Relaxed structures from a DFT study of Os on Mg's site in MgO (Fm-3m)

They can include metastable forms and reference structures, such as a clean host or a free molecule. Learned potentials proposed many of the starting structures, and made any amorphous part.

A periodic cell (Mg79O80Os, charge +2, net moment 2 μB), relaxed in HSE06:
160
Lattice="4.2038 8.4076 -8.4076 8.4076 8.4076 4.2038 8.4076 -8.4076 4.2038" pbc="T T T"
Mg 4.204 6.245 -6.268
O 6.29 6.32 -6.32
Mg 6.365 8.407 -6.269
O 8.412 2.093 -4.205
Mg 10.473 2.14 -4.205
O 2.102 4.204 -4.205
Mg 4.204 4.194 -4.196
O 6.301 4.207 -4.208
Mg 8.401 4.211 -4.206
O 10.52 4.201 -4.206
O 4.204 6.323 -4.216
Mg 6.309 6.301 -4.2
O 8.404 6.308 -4.212
Mg 10.508 6.314 -4.207
O 6.286 8.408 -4.219
Mg 8.417 8.408 -4.202
O 10.508 8.408 -4.209
O 8.404 10.507 -4.212
Mg 10.508 10.501 -4.207
O 10.52 12.614 -4.206
O 12.612 0 -2.227
Mg 6.306 0 -2.103
O 8.412 0 -2.116
Mg 10.452 0 -2.065
O 2.087 2.088 -2.09
Mg 4.213 2.108 -2.104
O 6.306 2.102 -2.103
Mg 8.399 2.108 -2.102
O 10.526 2.088 -2.116
O 14.698 2.088 -2.116
Mg 12.611 2.162 -2.064
O 4.202 4.204 -2.101
Mg 6.306 4.205 -2.103
O 8.411 4.204 -2.105
Mg 10.504 4.215 -2.102
O 12.61 4.204 -2.113
Mg 14.718 4.214 -2.1
O 6.306 6.309 -2.103
Mg 8.408 6.302 -2.112
O 10.506 6.308 -2.103
Mg 12.61 6.315 -2.101
O 14.712 6.306 -2.1
Mg 16.806 6.301 -2.105
Mg 6.306 8.408 -2.103
O 8.404 8.408 -2.115
Mg 10.514 8.408 -2.113
O 12.606 8.408 -2.099
Mg 14.704 8.408 -2.105
O 16.818 8.408 -2.089
Mg 8.408 10.513 -2.112
O 10.506 10.507 -2.103
Mg 12.61 10.5 -2.101
O 14.712 10.509 -2.1
Mg 16.806 10.515 -2.105
Mg 10.504 12.6 -2.102
O 12.61 12.612 -2.113
Mg 14.718 12.601 -2.1
Mg 8.409 8.408 -0.069
Mg 6.314 -2.105 -0.001
O 8.415 -2.1 -0.005
Mg 10.507 -2.105 0.006
Os 0.001 0 -0.001
O 2.053 0 -0.001
Mg 4.259 0 0
O 6.316 0 -0.004
Mg 8.402 0 0.006
O 10.53 0 -0.014
Mg 2.139 2.14 -0.001
O 4.201 2.093 -0.001
Mg 6.314 2.105 -0.001
O 8.415 2.1 -0.005
Mg 10.507 2.105 0.006
O 12.612 2.085 -0.012
Mg 14.717 2.106 0.004
Mg 4.211 4.211 0
O 6.311 4.207 0.002
Mg 8.409 4.194 -0.009
O 10.51 4.204 -0.001
Mg 12.611 4.213 0.007
O 14.709 4.201 -0.004
Mg 16.808 4.197 -0.002
Mg 6.303 6.301 -0.006
O 8.408 6.323 0.01
Mg 10.513 6.302 -0.008
O 12.605 6.308 0.003
Mg 14.706 6.303 -0.001
O 16.819 6.315 -0.001
Mg 18.881 6.267 -0.001
O 10.49 8.408 0.012
Mg 12.617 8.408 -0.008
O 14.704 8.408 0.002
Mg 16.761 8.408 -0.002
O 18.967 8.408 -0.001
Mg 10.513 10.513 -0.008
O 12.605 10.507 0.003
Mg 14.706 10.513 -0.001
Mg 12.611 0 0.067
O 4.204 -4.204 2.101
Mg 6.302 -4.193 2.098
O 8.41 -4.204 2.111
Mg 10.516 -4.193 2.1
Mg 4.214 -2.107 2.103
O 6.308 -2.101 2.098
Mg 8.41 -2.093 2.099
O 10.514 -2.1 2.101
Mg 12.612 -2.105 2.11
O 4.202 0 2.087
Mg 6.316 0 2.103
O 8.414 0 2.097
Mg 10.506 0 2.111
O 12.616 0 2.113
Mg 4.214 2.107 2.103
O 6.308 2.101 2.098
Mg 8.41 2.093 2.099
O 10.514 2.1 2.101
Mg 12.612 2.105 2.11
O 14.714 2.099 2.101
O 4.204 4.204 2.101
Mg 6.302 4.193 2.098
O 8.41 4.204 2.111
Mg 10.516 4.193 2.1
O 12.609 4.203 2.103
Mg 14.714 4.203 2.101
O 16.818 4.203 2.099
Mg 8.409 6.246 2.062
O 6.322 6.32 2.114
O 10.494 6.32 2.114
Mg 12.621 6.299 2.1
O 14.714 6.305 2.101
Mg 16.807 6.299 2.102
O 18.933 6.32 2.088
Mg 10.568 8.408 2.063
O 12.608 8.408 2.114
O 8.408 8.408 2.225
O 8.408 -6.355 4.203
O 10.5 -4.206 4.204
Mg 8.408 -4.147 4.203
O 8.408 -2.093 4.203
Mg 10.512 -2.093 4.205
O 12.616 -2.1 4.21
Mg 8.408 0 4.203
O 10.512 0 4.207
Mg 12.603 0 4.2
O 14.734 0 4.217
O 8.408 2.093 4.203
Mg 10.512 2.094 4.205
O 12.616 2.1 4.21
Mg 14.711 2.106 4.198
O 16.816 2.085 4.214
Mg 8.408 4.147 4.203
O 10.5 4.206 4.204
Mg 12.619 4.197 4.204
O 14.719 4.201 4.206
Mg 16.816 4.213 4.194
Mg 10.547 6.267 4.203
O 12.608 6.315 4.203
O 8.408 6.355 4.203
Mg 14.655 0 6.267
O 14.73 2.088 6.318
Mg 16.816 2.162 6.266

A periodic cell (Mg79O80Os, charge +1, net moment 1 μB), relaxed in HSE06:
160
Lattice="4.2038 8.4076 -8.4076 8.4076 8.4076 4.2038 8.4076 -8.4076 4.2038" pbc="T T T"
Mg 4.204 6.274 -6.275
O 6.296 6.313 -6.315
Mg 6.332 8.408 -6.296
O 8.404 2.101 -4.205
Mg 10.484 2.113 -4.205
O 2.102 4.204 -4.205
Mg 4.204 4.199 -4.199
O 6.302 4.207 -4.207
Mg 8.404 4.206 -4.206
O 10.517 4.199 -4.205
O 4.204 6.314 -4.208
Mg 6.309 6.305 -4.202
O 8.407 6.306 -4.208
Mg 10.509 6.31 -4.206
O 6.298 8.408 -4.211
Mg 8.412 8.408 -4.204
O 10.51 8.408 -4.206
O 8.407 10.51 -4.208
Mg 10.509 10.506 -4.206
O 10.517 12.616 -4.205
Mg 6.306 0 -2.103
O 8.406 0 -2.106
Mg 10.484 0 -2.092
O 12.611 0 -2.129
O 2.093 2.095 -2.095
Mg 4.21 2.104 -2.103
O 6.306 2.103 -2.103
Mg 8.403 2.104 -2.102
O 10.52 2.095 -2.111
Mg 12.611 2.134 -2.071
O 14.704 2.095 -2.111
O 4.203 4.204 -2.102
Mg 6.306 4.205 -2.103
O 8.41 4.204 -2.104
Mg 10.506 4.208 -2.103
O 12.611 4.2 -2.111
Mg 14.716 4.208 -2.102
O 6.306 6.307 -2.103
Mg 8.408 6.304 -2.108
O 10.509 6.306 -2.103
Mg 12.611 6.31 -2.102
O 14.711 6.304 -2.103
Mg 6.306 8.408 -2.103
O 8.407 8.408 -2.108
Mg 10.513 8.408 -2.108
O 12.609 8.408 -2.101
Mg 14.708 8.408 -2.105
O 16.812 8.408 -2.101
Mg 8.408 10.511 -2.108
O 10.509 10.51 -2.103
Mg 12.611 10.505 -2.102
O 14.711 10.511 -2.103
Mg 10.506 12.607 -2.103
O 12.611 12.615 -2.111
Mg 14.716 12.608 -2.102
Mg 6.311 -2.105 -0.001
O 8.412 -2.103 -0.002
Mg 10.507 -2.102 0.003
Os 0.001 0 -0.001
O 2.136 0 -0.001
Mg 4.238 0 0
O 6.312 0 -0.001
Mg 8.406 0 0.001
O 10.518 0 -0.006
Mg 12.611 0 0.033
Mg 2.129 2.113 -0.001
O 4.208 2.101 -0.001
Mg 6.311 2.105 -0.001
O 8.412 2.103 -0.002
Mg 10.507 2.102 0.003
O 12.611 2.094 -0.004
Mg 14.717 2.103 0.002
Mg 4.209 4.206 0
O 6.31 4.207 0.001
Mg 8.409 4.199 -0.007
O 10.51 4.204 -0.001
Mg 12.611 4.209 0.005
O 14.71 4.201 -0.003
Mg 16.812 4.201 -0.002
Mg 6.303 6.305 -0.004
O 8.409 6.314 0.002
Mg 10.513 6.305 -0.005
O 12.608 6.305 0
Mg 14.709 6.303 -0.001
O 16.812 6.307 -0.001
Mg 18.891 6.295 -0.001
Mg 8.409 8.408 -0.035
O 10.502 8.408 0.004
Mg 12.614 8.408 -0.003
O 14.708 8.408 -0.001
Mg 16.782 8.408 -0.002
O 18.884 8.408 -0.001
Mg 10.513 10.51 -0.005
O 12.608 10.51 0
Mg 14.709 10.512 -0.001
O 4.204 -4.204 2.101
Mg 6.304 -4.2 2.1
O 8.409 -4.208 2.109
Mg 10.514 -4.2 2.101
Mg 4.211 -2.103 2.102
O 6.309 -2.103 2.101
Mg 8.409 -2.097 2.1
O 10.511 -2.102 2.101
Mg 12.612 -2.104 2.106
O 4.208 0 2.099
Mg 6.312 0 2.103
O 8.411 0 2.099
Mg 10.507 0 2.106
O 12.613 0 2.106
Mg 4.211 2.103 2.102
O 6.309 2.103 2.101
Mg 8.409 2.097 2.1
O 10.511 2.102 2.101
Mg 12.612 2.104 2.106
O 14.714 2.1 2.101
O 4.204 4.204 2.101
Mg 6.304 4.2 2.1
O 8.409 4.208 2.109
Mg 10.514 4.2 2.101
O 12.61 4.204 2.102
Mg 14.714 4.203 2.101
O 16.817 4.204 2.1
O 6.316 6.313 2.109
Mg 8.409 6.274 2.069
O 10.5 6.313 2.109
Mg 12.617 6.304 2.1
O 14.714 6.304 2.101
Mg 16.81 6.304 2.101
O 18.927 6.313 2.093
O 8.409 8.408 2.127
Mg 10.536 8.408 2.09
O 12.614 8.408 2.104
O 8.408 -6.332 4.203
Mg 8.408 -4.17 4.203
O 10.503 -4.209 4.203
O 8.408 -2.099 4.203
Mg 10.511 -2.098 4.204
O 12.613 -2.102 4.206
Mg 8.408 0 4.203
O 10.51 0 4.204
Mg 12.608 0 4.202
O 14.722 0 4.209
O 8.408 2.099 4.203
Mg 10.511 2.098 4.204
O 12.613 2.102 4.206
Mg 14.711 2.103 4.2
O 16.816 2.094 4.206
Mg 8.408 4.17 4.203
O 10.503 4.209 4.203
Mg 12.616 4.201 4.204
O 14.718 4.201 4.205
Mg 16.816 4.209 4.197
O 8.408 6.332 4.203
Mg 10.536 6.295 4.203
O 12.616 6.307 4.203
Mg 12.606 -2.103 6.303
Mg 14.688 0 6.294
Mg 12.606 2.103 6.303
O 14.724 2.094 6.313
Mg 16.816 2.134 6.273

A periodic cell (Mg79O80Os), relaxed in HSE06:
160
Lattice="4.2038 8.4076 -8.4076 8.4076 8.4076 4.2038 8.4076 -8.4076 4.2038" pbc="T T T"
Mg 4.203 8.408 -8.407
Mg 4.201 6.303 -6.306
O 6.31 6.307 -6.306
Mg 6.306 8.407 -6.305
O 10.51 12.611 -4.27
O 8.409 2.102 -4.205
Mg 10.51 2.104 -4.207
Mg 4.201 4.203 -4.207
O 6.31 4.203 -4.203
Mg 8.41 4.203 -4.203
O 10.509 4.203 -4.205
Mg 12.61 4.203 -4.203
O 4.199 6.301 -4.209
Mg 6.306 6.305 -4.206
O 8.409 6.305 -4.205
Mg 10.51 6.303 -4.207
O 6.306 8.407 -4.205
Mg 8.409 8.407 -4.203
O 10.51 8.403 -4.207
Mg 12.61 8.407 -4.203
O 8.412 10.513 -4.2
Mg 10.51 10.511 -4.202
O 12.607 10.513 -4.2
Mg 12.609 12.611 -4.201
O 12.607 14.709 -4.2
O 8.406 0.004 -2.103
Mg 10.51 0.023 -2.103
O 12.613 0.004 -2.102
O 2.101 2.099 -2.098
Mg 4.202 2.102 -2.103
O 6.304 2.102 -2.104
Mg 8.405 2.104 -2.103
O 10.509 2.106 -2.103
Mg 12.614 2.104 -2.102
O 14.715 2.102 -2.101
O 4.205 4.203 -2.099
Mg 6.304 4.203 -2.104
O 8.408 4.203 -2.103
Mg 10.509 4.203 -2.103
O 12.611 4.203 -2.103
Mg 14.715 4.203 -2.101
O 6.304 6.305 -2.105
Mg 8.405 6.303 -2.104
O 10.51 6.301 -2.103
Mg 12.614 6.303 -2.102
O 14.715 6.305 -2.101
Mg 6.305 8.407 -2.104
O 8.406 8.403 -2.103
Mg 10.51 8.384 -2.103
O 12.613 8.403 -2.102
Mg 14.714 8.407 -2.101
O 10.51 10.444 -2.103
Mg 8.41 10.512 -2.103
Mg 12.609 10.511 -2.102
O 14.718 10.507 -2.102
Os 10.509 12.611 -2.103
O 12.676 12.611 -2.102
Mg 14.735 12.611 -2.102
Mg 6.306 -2.103 -0.003
O 8.412 -2.106 -0.005
Mg 10.509 -2.105 -0.004
O 2.101 -0.002 0
Mg 4.204 0 -0.001
O 6.307 -0.002 -0.002
Mg 8.409 0 -0.002
O 10.509 0.004 0.001
Mg 12.61 0 -0.002
Mg 2.102 2.098 0.002
O 4.204 2.101 -0.001
Mg 6.305 2.098 -0.004
O 8.407 2.102 -0.002
Mg 10.509 2.104 0.002
O 12.61 2.102 0
Mg 14.713 2.102 0.001
Mg 4.204 4.203 -0.001
O 6.306 4.203 -0.005
Mg 8.409 4.203 -0.003
O 10.51 4.203 -0.001
Mg 12.609 4.203 -0.003
O 14.709 4.203 -0.003
Mg 16.818 4.203 0.002
Mg 6.305 6.308 -0.004
O 8.407 6.305 -0.002
Mg 10.509 6.303 0.002
O 12.61 6.305 0
Mg 14.713 6.305 0.001
O 16.82 6.301 0.003
Mg 18.917 6.303 0.002
Mg 8.409 8.407 -0.002
O 10.509 8.403 0.001
Mg 12.61 8.407 -0.002
O 14.713 8.407 -0.001
Mg 16.817 8.408 0
O 18.918 8.412 -0.003
Mg 10.509 10.511 -0.003
O 12.607 10.513 -0.005
Mg 14.714 10.51 -0.002
O 10.509 -4.204 0.064
O 4.207 -4.204 2.102
Mg 6.307 -4.204 2.099
O 8.406 -4.204 2.105
Mg 10.509 -4.204 2.123
Mg 4.207 -2.099 2.101
O 6.307 -2.102 2.099
Mg 8.409 -2.103 2.101
O 10.509 -2.1 2.106
Mg 12.609 -2.103 2.101
O 4.205 0.001 2.102
Mg 6.307 0 2.1
O 8.408 0 2.101
Mg 10.508 0 2.102
O 12.61 -0.002 2.1
Mg 4.206 2.102 2.101
O 6.306 2.099 2.097
Mg 8.406 2.102 2.101
O 10.508 2.102 2.103
Mg 12.609 2.099 2.101
O 14.709 2.1 2.1
O 4.203 4.203 2.097
Mg 6.307 4.203 2.079
O 8.409 4.203 2.097
Mg 10.508 4.203 2.103
O 12.608 4.203 2.1
Mg 14.691 4.203 2.1
O 16.75 4.203 2.101
O 6.306 6.307 2.096
Mg 8.406 6.304 2.101
O 10.508 6.305 2.103
Mg 12.609 6.308 2.101
O 14.709 6.307 2.1
Mg 16.818 6.303 2.101
O 18.917 6.371 2.101
O 8.408 8.407 2.101
Mg 10.508 8.407 2.102
O 12.61 8.409 2.1
Mg 14.713 8.407 2.1
O 8.408 -6.305 4.204
O 10.509 -4.204 4.207
O 8.408 -2.103 4.204
Mg 10.51 -2.099 4.206
O 12.611 -2.101 4.203
O 10.508 0.001 4.204
Mg 12.611 0 4.203
O 14.714 0.001 4.202
Mg 10.509 2.102 4.205
O 12.611 2.101 4.203
Mg 14.714 2.102 4.201
O 16.819 2.105 4.199
O 10.513 4.203 4.202
Mg 12.611 4.203 4.203
O 14.709 4.203 4.204
Mg 16.818 4.203 4.2
Mg 10.509 6.304 4.205
O 12.611 6.306 4.203
Mg 12.614 -2.103 6.305
O 12.613 -0.002 6.306
Mg 14.715 0 6.304
Mg 12.614 2.099 6.305
O 14.715 2.102 6.303
Mg 16.817 2.102 6.305

A periodic cell (Mg79O80Os), relaxed in HSE06:
160
Lattice="4.2038 8.4076 -8.4076 8.4076 8.4076 4.2038 8.4076 -8.4076 4.2038" pbc="T T T"
Mg 4.206 6.306 -6.306
O 6.306 6.303 -6.302
Mg 6.305 8.407 -6.285
O 8.409 8.407 -6.303
O 8.408 2.102 -4.205
Mg 10.51 2.101 -4.207
Mg 4.203 4.204 -4.203
O 6.305 4.202 -4.203
Mg 8.408 4.204 -4.205
O 10.511 4.202 -4.206
O 4.205 6.306 -4.203
Mg 6.306 6.303 -4.202
O 8.408 6.305 -4.205
Mg 10.51 6.303 -4.207
O 6.306 8.407 -4.201
Mg 8.408 8.407 -4.205
O 10.51 8.407 -4.208
O 8.408 10.51 -4.205
Mg 10.51 10.512 -4.207
O 10.511 12.613 -4.206
Mg 6.328 0 -2.102
O 8.412 0 -2.102
Mg 10.511 0 -2.104
O 12.61 0 -2.099
Mg 4.202 2.1 -2.103
O 6.31 2.104 -2.102
Mg 8.411 2.105 -2.103
O 10.512 2.101 -2.105
Mg 12.613 2.101 -2.103
O 14.713 2.104 -2.098
O 2.102 2.167 -2.103
O 4.206 4.208 -2.102
Mg 6.307 4.204 -2.102
O 8.409 4.205 -2.102
Mg 10.511 4.204 -2.103
O 12.612 4.204 -2.103
Mg 14.713 4.204 -2.102
O 6.308 6.306 -2.101
Mg 8.41 6.306 -2.102
O 10.51 6.303 -2.107
Mg 12.61 6.306 -2.103
O 14.712 6.306 -2.101
Mg 6.308 8.407 -2.101
O 8.407 8.407 -2.106
Mg 10.511 8.407 -2.125
O 12.614 8.407 -2.107
Mg 14.712 8.407 -2.101
Mg 8.41 10.508 -2.102
O 10.51 10.511 -2.107
Mg 12.61 10.508 -2.103
O 14.712 10.509 -2.101
Mg 10.511 12.611 -2.103
O 12.612 12.611 -2.103
Mg 14.712 12.611 -2.102
O 10.51 8.407 -0.066
O 10.51 -4.199 -0.003
Mg 6.306 -2.101 -0.002
O 8.409 -2.101 -0.001
Mg 10.511 -2.1 -0.004
Mg 4.201 0 -0.004
O 6.31 0 0.001
Mg 8.41 0 0.001
O 10.51 0 -0.001
Mg 12.61 0 0.001
Mg 2.102 2.099 -0.003
O 4.2 2.098 -0.005
Mg 6.306 2.101 -0.002
O 8.409 2.101 -0.001
Mg 10.511 2.1 -0.004
O 12.612 2.101 0
Mg 14.714 2.105 0.002
Mg 4.203 4.204 -0.002
O 6.306 4.204 -0.001
Mg 8.409 4.203 0
O 10.51 4.199 -0.003
Mg 12.611 4.203 0.001
O 14.713 4.205 0
Mg 16.816 4.204 -0.001
Mg 6.306 6.306 0.001
O 8.412 6.309 0.003
Mg 10.51 6.308 0.002
O 12.607 6.309 0.003
Mg 14.713 6.306 0.001
O 16.816 6.305 -0.001
Mg 18.918 6.306 -0.003
Mg 8.411 8.407 0.002
Mg 12.609 8.407 0.002
O 14.717 8.407 -0.002
Mg 16.816 8.407 -0.001
O 18.914 8.407 0
Mg 10.51 10.507 0.002
O 12.607 10.505 0.004
Mg 14.713 10.508 0.001
O 2.102 0 0.064
O 4.203 -4.202 2.1
Mg 6.305 -4.204 2.1
O 8.406 -4.199 2.101
Mg 10.51 -4.181 2.101
Mg 4.202 -2.101 2.101
O 6.304 -2.102 2.099
Mg 8.405 -2.1 2.1
O 10.51 -2.098 2.101
Mg 12.614 -2.1 2.102
Mg 6.305 0 2.1
O 8.408 0 2.101
Mg 10.51 0 2.101
O 12.612 0 2.101
Mg 4.202 2.101 2.101
O 6.304 2.101 2.099
Mg 8.405 2.1 2.1
O 10.51 2.097 2.101
Mg 12.614 2.1 2.102
O 14.716 2.101 2.103
O 4.203 4.202 2.1
Mg 6.305 4.204 2.1
O 8.406 4.199 2.101
Mg 10.51 4.181 2.101
O 12.614 4.199 2.101
Mg 14.714 4.204 2.102
O 16.817 4.202 2.102
O 10.51 6.24 2.101
O 6.302 6.303 2.1
Mg 8.411 6.308 2.101
Mg 12.609 6.308 2.101
O 14.718 6.303 2.102
Mg 16.818 6.303 2.101
O 18.919 6.306 2.099
O 8.343 8.407 2.101
Os 10.51 8.407 2.101
O 12.676 8.407 2.101
O 8.412 -6.31 4.199
Mg 8.409 -4.204 4.201
O 10.509 -4.199 4.205
O 8.407 -2.101 4.202
Mg 10.509 -2.1 4.206
O 12.611 -2.101 4.203
Mg 8.41 0 4.201
O 10.51 0 4.203
Mg 12.61 0 4.201
O 14.71 0 4.201
O 8.407 2.101 4.202
Mg 10.509 2.1 4.206
O 12.611 2.101 4.203
Mg 14.713 2.101 4.204
O 16.82 2.098 4.207
Mg 8.409 4.203 4.201
O 10.509 4.199 4.205
Mg 12.61 4.203 4.202
O 14.714 4.204 4.203
Mg 16.817 4.204 4.204
O 8.412 6.309 4.199
Mg 10.51 6.308 4.2
O 12.607 6.309 4.199
Mg 8.411 8.407 4.2
Mg 12.609 -2.105 6.305
O 12.608 0 6.304
Mg 14.692 0 6.304
Mg 12.609 2.105 6.305
O 14.709 2.104 6.304
Mg 16.818 2.099 6.305
